With HSE06 hybrid DFT, we obtain for V_O in monoclinic zirconia (charge +1, spin 1/2, on the O site with 3 Zr at a mean 2.09 Å, about C1 symmetry, nucleus: Zr with 6 O at 2.05 to 2.17 Å, 4.15 Å from the atom with the most spin) (remark: not checked against measurements) an e²qQ/h (⁹¹Zr) of -63.3 MHz and a nuclear quadrupole coupling asymmetry η of 0.37.